Simulation summary

- (001)-oriented SrRuO3/P4mm-PbTiO3/SrRuO3 heterostructure with SrO-terminated electrodes under short-circuit boundary conditions, 17 cation planes thick, ending in TiO2, cubic perovskite SrRuO3 strained to fit the film, abrupt single-domain model, with Nb in place of all the outermost cations at its top interface, polarized away from the top interface, reached by spontaneous reversal from the opposite polarity: r²SCAN+rVV10 (remark: not checked against measurements; sensitive to the k-mesh; carriers spilled into the film in r2SCAN+rVV10, so barriers and fields reflect a pinned band edge, not the interface) electric displacement field in the film's middle 81.0 μC/cm²
- a shorted capacitor of tetragonal (P4mm) PbZr0.5Ti0.5O3 (001) between Ag(001) electrodes, 16 cation planes thick, ending in (Zr,Ti)O2 below and PbO above, ordered alloy, fcc Ag strained to fit the film, single domain, polarized toward the top interface: r²SCAN+rVV10 (remark: not checked against measurements; sensitive to the k-mesh) electric displacement field in the film's middle 78.4 μC/cm²
- a shorted capacitor of tetragonal (P42/nmc) ZrO2 (100) between O-ended RuO2(100) electrodes, 8 cation planes thick, clamped to the polar phase's lattice, pseudocubic indices, fourfold axis in the plane along the polar phase's long axis, rutile RuO2 strained to fit the film, single domain: r²SCAN+rVV10 (remark: not checked against measurements; an electrode reconstructed; an interface reacted; sensitive to spin) electric displacement field in the film's middle 0.3 μC/cm²